Calculated properties

slab model of the orthorhombic Pca21 Hf0.5Zr0.5O2 (100) surface (free-standing, 6 cation layers), polar c axis, alternate Hf and Zr layers, 1 × 2 in-plane cell, bare surfaces, 2 In-for-Hf substitution and 1 O vacancy per 51 Å² cell, dopants in the next-to-outermost cation plane at the face that had the lower vacuum level before doping by LDA on r2SCAN+rVV10 geometries (remark: not checked against measurements) => In solution energy with bixbyite In2O3 as the In source and monoclinic HfO2 as the sink 0.577 eV per In, vacuum-level step of the doped film minus that of the undoped film (each as the originally higher-level face minus the other) -0.16 eV
second transition state of Hf-O bond breaking during aqueous etching of HfO2 with H3PO4 (modeled by the Hf(OH)F2-OHf(OH)3 cluster), 3 further explicit waters, etchant at 1 mol/L, a path on which the metal first binds the new group; at this point: H transfer by B3LYP-D4/C-PCM => Hf–O distance to the leaving group 2.303 Å, magnitude of the imaginary vibrational frequency 511 cm-1
amorphous SiO2 with a free OH coverage of 1.4 per nm², top Si atom (originally bonded to 4 O) carrying 3 OiPr (the surface has 3 H on its O atoms), simulation cell with a 1.45 nm² cross-section parallel to the surface by r2SCAN+rVV10 (remark: another Si also takes a fifth neighbour, which the equation doesn't show; one patch of a glass that a learned potential made; the site is in a strained three-membered ring; the surface is metastable, as it has a lower form) => Si Bader charge 3.33 e, combined Bader charge of the ligands -2.43 e, outward displacement of the Si atom 1.83 Å, d_min(Si–surface) 1.62 Å, residual coordination number of the Si atom to the surface 1
wurtzite GaN in P63mc, F substituting for N adjacent to Fe substituting for Ga (F_N–Fe_Ga), charge +2, spin 5/2, about Cs symmetry, nucleus: Ga with 4 N at 1.93 to 1.96 Å, 3.2 Å from the atom with the most spin, mean of 2 alike, the lower in isotropic coupling's size of 2 such by HSE06 (remark: the isotropic part lacks core polarization) => gallium-69 contact hyperfine constant 6.86 MHz, axial hyperfine coupling constant b of ⁶⁹Ga (with A∥ = a + 2b) 1.34 MHz
one Br atom on free-standing graphene with a single C vacancy by rev-vdW-DF2 on r2SCAN+rVV10 geometries (remark: barely checked against measurements) => change in adsorption energy from the pristine sheet to the deepest site, negative if more strongly bound -1.82 eV
Ba,Ta-codoped polar orthorhombic ZrO2 (Pca2₁) with 6.25% Ba and 12.5% Ta on the cation sites, σ = 0, Zr26Ta4Ba2O64 SQS (one configuration), lowest path found for P reversal of 32 f.u., no constraint on the path by r2SCAN (remark: not checked against measurements) => energy barrier to polarisation reversal, ΔEb 0.5 meV per formula unit
the aqueous oxidation of the Si-Si bond of SiH(SiH3)2-SiH3 (a cluster model of silicon) by H2O2 with HCl, 3 further explicit waters, etchant at 1 mol/L, its parts already together, one-step oxidation by PBE0-D3(BJ)/SMD//B3LYP-D4 (remark: this method missed its lab check) => ΔG‡ relative to separated reactants for 2 Si-O bonds forming, Si-Si bond breaking, O-O bond breaking and 2 H transfers, 25 °C 128.1 kJ mol⁻¹
the reaction 5 MoOCl4(g) + 26 SiH2I2(g) → Mo5Si3(s) + 5 SiCl4(g) + 13 SiI4(g) + 5 SiO(g) + 26 H2(g) by ωB97M-V with measured sublimation enthalpies and rev-vdW-DF2's formation energy of the solid (remark: this method missed its lab check) => ΔHr at 298 K -18.77 eV